Computed values

r²SCAN run on (011̄8) Sc₃MgAu₄ surface (R3̄m) finished: surface energy = 1.2 J m⁻²
r²SCAN run on (331) CrAl₇ surface (Fm3̄m) finished: surface energy = 1.1 J m⁻²
r²SCAN run on (001) HfZr₃O₈ surface (P1) finished: surface energy = 1.6 J m⁻²
r²SCAN run on Nb5Ge (Cmmm), (110) surface finished: surface energy = 2.2 J m⁻²